- MnP-type GePd (Pnma), Si$_{\mathrm{Ge}}$, with 6.25% silicon: DFT (r2SCAN) density of states within about 0.4 eV of the Fermi level 0.269 states/eV per atom
- C$_2$Ge$_3$ (Cm), B$_{\mathrm{C}}$ (site 3 of 4), with 12.5% boron: DFT-PBEsol density of states within about 0.4 eV of the Fermi level 0.173 states/eV per atom
- CaGeSi (R3m): DFT (LDA) density of states within about 0.4 eV of the Fermi level 0.257 states/eV per atom
- NbPS (C2/m): DFT (r2SCAN) (remark: doubtful: the average over energy may be far from the value at the Fermi level itself, and can even change the other way) density of states within about 0.4 eV of the Fermi level 0.487 states/eV per atom
- HfNb$_2$O$_8$Zr (Pm): revPBE (remark: doubtful) density of states within about 0.4 eV of the Fermi level 0.424 states/eV per atom
- MoO$_{12}$Re$_3$ (P4/mmm): DFT (r2SCAN) density of states within about 0.4 eV of the Fermi level 0.185 states/eV per atom
- Sn3Si4Ge (Cm): DFT-PBEsol density of states within about 0.4 eV of the Fermi level 0.175 states/eV per atom
- GeSi$_5$Ta$_3$ (C2), neutral V$_{\mathrm{Ta}}$ (10-fold site), 27-atom host supercell: r2SCAN+rVV10 density of states within about 0.4 eV of the Fermi level 0.283 states/eV per atom
- Au$_2$CuSn$_3$ (Cmc2$_1$), As$_{\mathrm{Sn}}$ (next to 4 Au and 2 Cu), with 8.33% arsenic: DFT (LDA) density of states within about 0.4 eV of the Fermi level 0.370 states/eV per atom
- C$_2$N$_3$Ti$_5$ (R$\bar{3}$m), neutral O$_{\mathrm{i}}$, 40-atom host supercell: PBEsol+U density of states within about 0.4 eV of the Fermi level 0.308 states/eV per atom
- S$_3$Sn$_2$Te (P3m1), Sb$_{\mathrm{Te}}$, substitution level 1/4: DFT-PBEsol density of states within about 0.4 eV of the Fermi level 0.282 states/eV per atom
- MoS$_2$Se$_2$Ti (P3m1): PBE+D3(BJ) density of states within about 0.4 eV of the Fermi level 0.243 states/eV per atom
- BiLa$_4$Sb (I4mm), Si$_{\mathrm{Sb}}$, substitution level 1/5: DFT-PBE density of states within about 0.4 eV of the Fermi level 1.216 states/eV per atom
- GeSiV$_2$Zr$_2$ (P4mm), neutral vanadium interstitial, 24-atom host supercell: r2SCAN+rVV10 density of states within about 0.4 eV of the Fermi level 0.514 states/eV per atom
- Co$_3$IrPd (P2/m): DFT-PBE density of states within about 0.4 eV of the Fermi level 1.107 states/eV per atom, spin polarisation near the Fermi level -47.78 %, largest spin moment on one atom 1.994 μB
- Pt$_3$S$_2$Se$_6$Sn (P3m1), Cl$_{\mathrm{Se}}$ (site 6 of 6), with 16.7% chlorine: DFT (LDA) (remark: doubtful) density of states within about 0.4 eV of the Fermi level 0.328 states/eV per atom
- Al$_2$Li$_3$ (R$\bar{3}$m), Fe$_{\mathrm{Al}}$, +1% biaxial strain in the (0001) plane (cubic {111}), 1 in 14 substituted: r2SCAN+rVV10 density of states within about 0.4 eV of the Fermi level 0.251 states/eV per atom, spin polarisation near the Fermi level -13.40 %, net spin moment of the cell 3.038 μB, largest spin moment on one atom 2.798 μB
- CoNiSi$_2$ (Pmmm), Ir$_{\mathrm{Co}}$, -3.6% (100) epitaxial strain, dopant fraction 1/8: DFT-PBEsol density of states within about 0.4 eV of the Fermi level 0.506 states/eV per atom
- CaHfNi$_{10}$ (P6/mmm): DFT-PBEsol density of states within about 0.4 eV of the Fermi level 1.118 states/eV per atom, spin polarisation near the Fermi level -22.37 %, largest spin moment on one atom 0.290 μB
- CoNiSi (F-43m), neutral Si-on-Co antisite, 24-atom cell: DFT-PBE density of states within about 0.4 eV of the Fermi level 1.147 states/eV per atom, spin polarisation near the Fermi level -49.19 %, net spin moment of the cell 8.718 μB, largest spin moment on one atom 1.121 μB
- TiAs (P63/mmc), (11-20) surface, 9.0 Å film: DFT-PBE density of states within about 0.4 eV of the Fermi level 0.753 states/eV per atom
- Ni$_3$RuSi$_8$ (Pm$\bar{3}$m), neutral V$_{\mathrm{Ni}}$, 24-atom host supercell: WC density of states within about 0.4 eV of the Fermi level 0.251 states/eV per atom
- Ni$_2$PtSiTi$_2$ (P2$_1$/m): DFT (r2SCAN) density of states within about 0.4 eV of the Fermi level 0.744 states/eV per atom
- As$_5$PPbSn$_2$Zn$_3$ (I2$_1$2$_1$2$_1$): DFT-PBEsol density of states within about 0.4 eV of the Fermi level 0.073 states/eV per atom